Calculated properties

At the r2SCAN level, RbMgAgTe2 [I-4m2, #119] shows a lowest optical phonon frequency at Γ (imaginary shown as negative) of 44.73 1/cm, an average high-frequency dielectric constant of 5.391 and a static refractive index n(0) averaged over directions of 2.322.
According to PBEsol, ScGa4AlAs6 [P3m1] (on the lattice of ScGa4AlP6) has a lowest optical phonon frequency at Γ (imaginary shown as negative) of -39.33 1/cm, an average high-frequency dielectric constant of 11.56 and a static refractive index n(0) averaged over directions of 3.400.